Simulation summary

| Formula | Space group | Theory | Result |
|---|---|---|---|
| WNi8Ir2 | P-1 | r2SCAN | site moments (W) -0.05 μB; site moments (Ir) 0.23 μB |
| K2AcNpS4 | P2/m | r2SCAN+rVV10 shifted to the HSE06 gap | refractive index at 589 nm (perpendicular to the ab plane) 2.15; refractive index at 589 nm (along b) 2.42; refractive index at 589 nm (along a) 2.54 |
| RbCuCl3 | C2/c | r2SCAN | bulk modulus 16 GPa |
| Y5Ga2Si2 | Cmce | r2SCAN | interband ε2 (3 eV) 10; interband ε2 (5 eV) 7.7 |
| Hf3NbGa2 | Cmmm | r2SCAN | electrons per atom (filled shells, Hf 5d) 3.0; band centre from the Fermi level (filled shells, Hf 5d) -1.71 eV; electrons per atom (filled shells, Nb 4d) 4.4; band centre from the Fermi level (filled shells, Nb 4d) -1.27 eV; electrons per atom (filled shells, Ga 4s) 1.1; band centre from the Fermi level (filled shells, Ga 4s) -6.72 eV |
| Sr2In2Al | C2/m | r2SCAN | absorption of a small sphere in water (400 to 700 nm) 16 μm²/μm³; absorption of a small sphere in water (700 to 1350 nm) 5.2 μm²/μm³ |
| Ca3CmTi4O12 | Pm | r2SCAN+U | energy of formation -3.46 eV per atom |
| Tl2CdGeTe4 | I-42m | r2SCAN+rVV10 shifted to the HSE06 gap | refractive index at 589 nm (across c) 3.76; refractive index at 589 nm (along c) 4.60 |
| Sr2YbTaO6 | P21/c | r2SCAN | electron density of states mass 22 m_e; effective density of conduction states at 300 K 2.5e+21 per cm³; distance to the next conduction band of its spin 0.00 eV; hole mass 17 m_e; hole density of states mass 11 m_e; effective density of valence states at 300 K 9e+20 per cm³ |
| MnPt2Au | I4/mmm | r2SCAN | nearest neighbours (Mn–Pt) 2.80 Å; nearest neighbours (Pt–Au) 2.80 Å |
| Tl2CuCdBr6 | I4/m | r2SCAN+rVV10 | mean electron mass 3.30 electron masses |
| Ca3MgU2N6 | C2/m | r2SCAN | hole mass (along b) 27 m_e |